Calculated properties

[HSE06] Al2O3 on SiO2 (both amorphous), Al atom (bonded to 1 H at 1.66 Å and 5 O at 1.84 to 2.23 Å; bonded to the added H; 2.0 Å into the amorphous Al2O3 from the interface) at interstitial H (charge -1; 1.5 Å into the amorphous Al2O3 from the interface) in a stack (remark: one small model of the interface): ground-state intrinsic atomic orbital (IAO) charge on the aluminum atom = 1.19 e